| formula | functional | bulk modulus B0 [GPa] |
|---|---|---|
| zincblende magnesium telluride | r2SCAN+rVV10 | 38 |